DFT results

BLYP predicts that RuSi2 (Fm-3m) has a calculated Eg of 0.00 eV.
PBE0@PBE gives the (112̄0) Cs₂PtC₂ surface (#164) (film 5.8 angstroms in thickness) a calculated Eg of 1.84 eV.
HSE06@PBE predicts that the (112̄0) InAlPAs surface (#156) (film 4.1 angstroms in thickness) has a calculated Eg of 2.60 eV.
PBE predicts that the (100) surface of baddeleyite-type TiO2 (P21/c) (4.7 Å film) has a calculated Eg of 2.42 eV. When bulk TiO2 (anatase, I41/amd) is measured, the band gap is 3.2 eV (bulk).
HSE06 gives Ga₃PAsSb (#156) a calculated Eg of 0.45 eV.
PBE predicts that the (100) RhAuPb₄ surface (#97) (film 14.2 angstroms in thickness) has a calculated Eg of 0.00 eV.
PBE0@PBE predicts that a slab cut parallel to the (110) plane of SiO₂ (silica) (≈12 Å thick, O → S substitution at the outermost O sites) has a calculated Eg of 5.20 eV.
PBE0 predicts that beta-gallium nitride has a calculated Eg of 3.32 eV. When it is measured, the band gap is 3.3 eV (zincblende, 0 K, direct).
PBE+U gives MgCdCr₄Se₈ (#216) a calculated Eg of 0.66 eV.
PBEsol predicts that MgCdSn2O6 (R3) has a calculated Eg of 1.73 eV.
PBE predicts that the (112̄0) face of Mo₂N (dimolybdenum nitride) (#166) (film 4.4 angstroms in thickness) has a calculated Eg of 0.00 eV. As measured, bulk Mo2N (phase not stated) has a band gap of 0 eV (a metal, no gap).
PBEsol predicts that γ′-Ni₃Ga has a calculated Eg of 0.00 eV. In experiments on Ni3Ga (Pm-3m), the band gap is 0 eV (Cu3Au type, a metal, no gap).
SCAN gives alpha-quartz GeO2 (P3221) a calculated Eg of 3.75 eV. In the lab, it shows a band gap of 6.6 eV (hexagonal, quartz type).
PBEsol gives the (010) surface of Zr3CN2 (Immm) (9.3 Å film) a calculated Eg of 0.00 eV.
HSE06 gives a slab cut parallel to the (112̄0) plane of ordered Cd₀.₅Hg₀.₅S (≈8 Å thick, S → Te substitution at the outermost S sites) a calculated Eg of 2.25 eV.
r2SCAN predicts that the (001) surface of FeB-type TiSi (Pnma) (12.5 Å film) has a calculated Eg of 0.00 eV. In the lab, bulk TiSi (Pnma) shows a band gap of 0 eV (metallic, no gap).